Crystal & Symmetry & Method & Result \\
\hline
Bi$_{2}$Mg$_{4}$O$_{9}$ & P$\bar{3}$c1 & HSE06 & calculated direct band gap 2.85 eV; calculated band gap in the presence of spin-orbit coupling 2.87 eV; calculated SOC-corrected minimum direct gap 2.87 eV \\
Rb$_{3}$Mg$_{2}$SnBr$_{9}$ & P$\bar{3}$m1 & r²SCAN+rVV10 & calculated direct band gap 3.33 eV; calculated band gap in the presence of spin-orbit coupling 2.73 eV \\
HgCoPu$_{2}$O$_{8}$ & Cmmm & HSE06 & calculated direct band gap 1.99 eV \\
Y4Zr3O12 & P-1 & GW (G0W0 from r²SCAN) & calculated direct band gap 6.47 eV; QP renormalization factor Z$_{VBM}$ 0.77; quasiparticle residue at the bottom of the conduction band 0.82; calculated band gap in the presence of spin-orbit coupling 6.39 eV; calculated SOC-corrected minimum direct gap 6.47 eV \\